DFT results

At the r2SCAN+rVV10 level, a c-HfO2 (110) slab in vacuum (Fm-3m, 7 cation layers) (bare, held to its symmetry) (remark: not checked against measurements; keeps its phase only while its symmetry is held) shows a ⟨q_Bader⟩ of cations in cation layer 1 (surface layer = 1, average of both faces) of 2.60 e, a ⟨q_Bader⟩ of cations in cation layer 2 (surface layer = 1, average of both faces) of 2.68 e, a ⟨q_Bader⟩ of cations in cation layer 3 (surface layer = 1, average of both faces) of 2.70 e and a ⟨q_Bader⟩ of cations in cation layer 4 (surface layer = 1, average of both faces) of 2.70 e.